{"formula": "amorphous In-Ga-Zn oxide (In:Ga:Zn = 2:1:1)", "case": "In atom (bonded to 4 O; 3.85 Å from the defect) at an O vacancy with one H 2.6 Å away (charge -1; as H on metal; the missing O was bonded to 3 In; the metals nearest to the vacant site are In at 1.7 Å, In at 1.8 Å, In at 2.3 Å, In at 3.1 Å and Ga at 3.4 Å)", "xc": "r²SCAN", "remark": "not checked against measurements; a learned potential made the glass; it may ionize in a larger cell; metals trap two of the electrons, and in HSE06 such forms are almost never as stable as charge +1; without the cell's charged background, about 0.2 eV higher per unit of positive charge; with the core hole its sign may differ", "initial-state indium 1s core-electron binding energy minus its mean value in the film without defects [eV]": 0.29, "initial-state ΔBE(In 1s) vs. the same atom without the defect [eV]": 0.11}
{"formula": "a-In-Ga-O (cation ratio In:Ga = 1:2)", "case": "O atom (neighbours Ga at 1.96 Å (which has 6 O), Ga at 1.98 Å (5 O), In at 2.18 Å (6 O), In at 2.26 Å (5 O)), quenched structure 1, no defects, broadening of 1 eV, energy axis shifted so the ZnO peak matches experiment", "xc": "r²SCAN with a full core hole", "remark": "such values missed their lab check; a learned potential made the glass", "photon energy at which the O K-edge absorption cross section first reaches 0.25 Mb [eV]": 532.47, "center of mass of the O K-edge XAS spectrum between 528 and 548 eV [eV]": 538.77, "O K-edge XANES peak energy (peak 1 of 2) [eV]": 533.9, "energy position of oxygen K-edge XANES peak 2 of 2 [eV]": 540.1}
{"formula": "4H-carborundum", "case": "C(Si)–Sc(Si), 4H polytype, charge 0, spin 1/2, on the hexagonal site of Si and the quasi-cubic site of Si, about Cs symmetry, nucleus: Si with 4 C at 1.87 to 1.89 Å, 1.87 Å from the atom with the most spin", "xc": "HSE06", "net unpaired spin inside the atomic Voronoi polyhedron [electrons]": 0.007, "N_s↑ − N_s↓ in the atom's PAW sphere [electrons]": -0.003, "PAW-sphere p spin population of the atom [electrons]": -0.009, "d contribution to the site's PAW-sphere spin magnetisation [electrons]": 0.010}
{"formula": "diamond (carbon)", "case": "Li(C) center, charge -2, spin 1/2, about C3v symmetry, nucleus: C with 3 C at 1.49 Å and 1 Li at 1.86 Å, with the most spin", "xc": "HSE06", "A(¹³C) principal value (smallest in magnitude) [MHz]": 117, "intermediate-magnitude principal value of the ¹³C hyperfine tensor [MHz]": 117, "principal ¹³C hyperfine coupling constant of largest magnitude [MHz]": 282, "core-polarization correction to the ¹³C Fermi-contact hyperfine coupling [MHz]": -62.7}